monoclinic HfO2 in P21/c, In on Hf's site next to Nb on Hf's site by PBE0 -> binding energy (> 0 is attractive) for In_{Hf}⁰ + Nb_{Hf}⁺ -> (In_{Hf}–Nb_{Hf})⁺ 0.14 eV, binding energy (> 0 is attractive) for In_{Hf}⁻ + Nb_{Hf}⁺ -> (In_{Hf}–Nb_{Hf})⁰ 0.33 eV, binding energy (> 0 is attractive) for In_{Hf}⁻ + Nb_{Hf}⁰ -> (In_{Hf}–Nb_{Hf})⁻ 0.08 eV, binding energy (> 0 is attractive) for In_{Hf}⁻ + Nb_{Hf}⁻ -> (In_{Hf}–Nb_{Hf})²⁻ -0.22 eV
sapphire (aluminum(III) oxide), complex formed by Mg substituting for Al and Si substituting for Al by r2SCAN (remark: some electrons of Mg_Al–Si_Al(-4) may be the host's own; some electrons of Si_Al(-3) may be the host's own) -> binding energy (> 0 is attractive) for Mg_{Al}⁻ + Si_{Al}³⁻ -> (Mg_{Al}–Si_{Al})⁴⁻ -0.60 eV